Compound, Space group, Case, Theory, Calculated widest band gap in the vicinity of the Fermi level [eV], Calculated electronic gap between occupied and empty levels [eV]
Al2B3N5, No. 44, "germanium at the boron position (site 2 of 2), substitution level 1/15", hybrid DFT (HSE06), 4.129, 0.000